Calculated properties

Within DFT-r2SCAN, ordered Al0.75Ga0.25As (space group P-43m, no. 215) is found to have a formation energy of -0.59 eV/atom.
Within SCAN, CdS3Zr (space group R-3c, no. 167) is found to have a formation energy of -1.28 eV/atom.
Within MACE-MPA-0+D3(BJ) (machine-learned potential), a 2D form of MgO4Sn3 (space group I4mm, no. 107) (1-layer) is found to have a formation energy of -1.58 eV/atom.
Within DFT-PBE, AlAs2Ga4P3 (space group Imm2, no. 44) is found to have a formation energy of -0.43 eV/atom.
Within DFT-PBE, PbCd5S5Te (space group Cm) is found to have a formation energy of -0.56 eV/atom.
HfSi8Ti4V2Zr (space group Cmmm, no. 65) was studied in MS2 (remark: doubtful: it includes the strain energy of another functional's geometry), where its formation energy equals -0.36 eV/atom.
Within DFT-PBE, MgY2Sb2 (space group P4/mbm) is found to have a formation energy of -0.84 eV/atom.
HfZrO4 (space group Pmmn) was studied in DFT-PBE, where its formation energy equals -3.42 eV/atom.
Within DFT-PBE, cinnabar-type cadmium(II) telluride (space group P3221, no. 154) is found to have a formation energy of -0.35 eV/atom. Experiment gives CdTe (F-43m) a formation enthalpy of -92.5 kJ/mol (single crystal, 298 K).
Within PBE+D3(BJ), ordered GaTe0.25Se0.75 (space group P3m1, no. 156) is found to have a formation energy of -0.48 eV/atom.
Within DFT-PBE, Al2B3N5 (space group Imm2, no. 44) (remark: doubtful: it includes the strain energy of another functional's geometry) is found to have a formation energy of -1.01 eV/atom.
Within DFT-PBEsol, LaLuO3 (lanthanum lutetium oxide) (space group P3m1, no. 156) (remark: doubtful: it includes the strain energy of another functional's geometry) is found to have a formation energy of -3.58 eV/atom.
AlGaNP (space group Pmm2, no. 25) was studied in DFT-PBEsol, where its formation energy equals -0.52 eV/atom.
Ta2BP (space group R-3m) was studied in revPBE (remark: doubtful: it includes the strain energy of another functional's geometry), where its formation energy equals -0.66 eV/atom.
Within DFT-PBEsol, Ba4BiAsSb2O12 (space group I4/mmm) is found to have a formation energy of -2.10 eV/atom.
Within PBE+D3(BJ), MgGeAs2 (magnesium germanium diarsenide) (space group I-42d, no. 122) (remark: doubtful: it includes the strain energy of another functional's geometry) is found to have a formation energy of -0.22 eV/atom.
Within DFT-PBEsol, ZrV2W3Si3 (space group Amm2) is found to have a formation energy of -0.37 eV/atom.
Within DFT (LDA), ordered SnS0.5Se1.5 (space group Pc, no. 7) (remark: doubtful: it includes the strain energy of another functional's geometry) is found to have a formation energy of -0.37 eV/atom.
Within PET-OMAD-S (machine-learned potential), CHf3N2 (space group C2/m, no. 12) is found to have a formation energy of -1.69 eV/atom.
Within WC, AlO6ScY2 (space group P-6m2, no. 187) (remark: doubtful: it includes the strain energy of another functional's geometry) is found to have a formation energy of -3.57 eV/atom.
Within DFT-r2SCAN, a 2D form of ordered W0.5Mo0.5O3 (space group Pm, no. 6) (1-layer) (remark: doubtful: it includes the strain energy of another functional's geometry) is found to have a formation energy of -2.12 eV/atom.
Within r2SCAN+D4, a 2D form of ordered InTe0.5Se0.5 (space group R3m, no. 160) (1-layer) is found to have a formation energy of -0.50 eV/atom.
Within PET-OMAD-S (machine-learned potential), ordered AlAs0.75Sb0.25 (space group Pmm2, no. 25) is found to have a formation energy of -0.34 eV/atom.
Within DFT-PBEsol, LaEuVPO8 (space group I-4m2) is found to have a formation energy of -2.96 eV/atom.